Computed values

HfRuAl2 in F-43m | DFT (LDA) | arithmetic mean of the Voigt and Reuss shear moduli: 37.54 GPa | Young's modulus (Voigt–Reuss–Hill average): 105.0 GPa | elastic modulus C11: 179.2 GPa | elastic modulus C12: 170.7 GPa | elastic modulus C44: 105.5 GPa | isotropic Poisson ratio (VRH): 0.399
SnBaSb2O8 in P-3m1 | SevenNet-0 (machine-learned potential) | arithmetic mean of the Voigt and Reuss shear moduli: 17.35 GPa | Young's modulus (Voigt–Reuss–Hill average): 47.10 GPa | elastic modulus C11: 115.5 GPa | elastic modulus C12: 64.74 GPa | elastic modulus C13: 23.97 GPa | elastic modulus C33: 70.90 GPa
AlSc4YN6 in P-3m1 | PET-OMAD-S (machine-learned potential) | arithmetic mean of the Voigt and Reuss shear moduli: 138.8 GPa | Young's modulus (Voigt–Reuss–Hill average): 337.1 GPa | elastic modulus C11: 387.9 GPa | elastic modulus C12: 112.1 GPa | elastic modulus C13: 88.53 GPa | elastic modulus C33: 415.2 GPa
zinc-blende CdS in F-43m | Stillinger-Weber (force field) | arithmetic mean of the Voigt and Reuss shear moduli: 41.66 GPa | Young's modulus (Voigt–Reuss–Hill average): 101.8 GPa | elastic modulus C11: 108.0 GPa | elastic modulus C12: 37.56 GPa | elastic modulus C44: 46.58 GPa | isotropic Poisson ratio (VRH): 0.222; vs expt.: CdS (P63mc): shear modulus 15 GPa, Young's modulus 42 GPa, Poisson's ratio 0.38